First-principles data

[r2SCAN meta-GGA] AgPtSrBa (space group F-43m): atomic volume = 28 Å³/atom
[r2SCAN meta-GGA] RuNiS4 (space group P21/c): atomic volume = 15 Å³/atom
[r2SCAN meta-GGA] KMg3(CO3)4 (space group R32): atomic volume = 11 Å³/atom
[r²SCAN+rVV10] SrSHI (space group P63mc): atomic volume = 29 Å³/atom